Q: What does HISS+SOC give for YHfP$_2$(11$\bar{2}$0) surface (space group R$\bar{3}$m) (5.7 Å film)?
A: The calculated band-gap energy is 0.0 eV.

Q: What does PBEsol give for ScPtNiSn (space group F$\bar{4}$3m)?
A: The calculated band-gap energy is 0.0 eV.

Q: What does r²SCAN+rVV10 give for ordered HfS$_{1.75}$Se$_{0.25}$ (space group Cm)?
A: The calculated band-gap energy is 1.2 eV.

Q: What does HISS give for MgZn$_5$O$_6$(100) surface (space group C2/m) (6.4 Å film)?
A: The calculated band-gap energy is 3.4 eV.

Task: estimate the r2SCAN result for PtNi$_2$Cu$_3$(11$\bar{2}$0) surface (space group P3m1) (6.5 Å film).
Answer: calculated band-gap energy 0.0 eV

Task: estimate the r2SCAN result for the (100) surface of Sr2CoTcO6 (space group I4/m) (10.9 Å film) (remark: not the ground state; doubtful: the gap is so narrow that the bands may be crossed or inverted).
Answer: calculated band-gap energy 0.1 eV

Task: estimate the rMS-RPBEl result for a thin (110)-oriented layer of TiAg$_2$Al (about 8 Å thick).
Answer: calculated band-gap energy 0.0 eV

Task: estimate the LDA result for CaZrNi$_2$Sb$_2$(11$\bar{2}$0) surface (space group R3m) (4.3 Å film).
Answer: calculated band-gap energy 0.4 eV

Q: What does HSE06 give for CsCaI3 (space group R-3c)?
A: The calculated band-gap energy is 4.9 eV.

Task: estimate the HSE06 result for SrBiF$_5$(010) surface (space group C2/c) (8.0 Å film).
Answer: calculated band-gap energy 5.9 eV

Task: estimate the r2SCAN result for CsScCdBr$_6$(11$\bar{2}$0) surface (space group P312) (3.5 Å film).
Answer: calculated band-gap energy 3.6 eV

Task: estimate the PBEsol result for CaMnOS(100) surface (space group Cmc2$_1$) (7.5 Å film) (remark: not the ground state; doubtful: the cells may differ in a second way, such as a distortion that only some of them made, so their differences needn't come from the stated change).
Answer: calculated band-gap energy 0.5 eV

Q: What does r2SCAN give for Cs$_2$NaTiBr$_6$(110) surface (space group Fm$\bar{3}$m) (11.5 Å film)?
A: The calculated band-gap energy is 0.3 eV.

Q: What does HSE06 give for a (10-10) film of YNi2Ge (about 10 Å thick (on the ordered crystal's own axes), with Pt for the outermost Ni)?
A: The calculated band-gap energy is 0.0 eV.

Task: estimate the PBEsol result for Sr$_3$Al$_2$Sn$_4$ (space group C2/m).
Answer: calculated band-gap energy 0.0 eV

Q: What does HSE06 give for RhNbO$_4$(100) surface (space group I4$_1$md) (10.1 Å film)?
A: The calculated band-gap energy is 0.8 eV.

Task: estimate the GW (G0W0 from r²SCAN) result for Zn$_2$SnO$_4$(110) surface (space group Cmmm) (4.8 Å film).
Answer: calculated band-gap energy 4.5 eV

Task: estimate the HSE06 result for TiV$_7$O$_{16}$ (space group P1).
Answer: calculated band-gap energy 1.9 eV

Q: What does HSE06 give for ZnSnGeO5 (space group C2/c)?
A: The calculated band-gap energy is 3.8 eV.

Task: estimate the vdW-DF-cx result for ordered Ta$_{1.5}$Nb$_{2.5}$N$_3$ (space group Amm2).
Answer: calculated band-gap energy 0.0 eV

Task: estimate the HSE06 result for K$_2$MnReF$_{12}$ (space group R$\bar{3}$m).
Answer: calculated band-gap energy 1.9 eV

Q: What does HSE06 give for CuFeSb(100) surface (space group P4/nmm) (3.8 Å film)?
A: The calculated band-gap energy is 0.0 eV.

Task: estimate the PBEsol result for Ti$_2$InN(11$\bar{2}$0) surface (space group R$\bar{3}$m) (7.7 Å film).
Answer: calculated band-gap energy 0.0 eV
As measured, bulk Ti2InN (Cr2AlC type, P63/mmc) has a band gap of 0 eV (a metal, no gap).

Q: What does HSE06 give for MgNb$_2$Rh$_3$(110) surface (space group P4/mmm) (8.2 Å film)?
A: The calculated band-gap energy is 0.0 eV.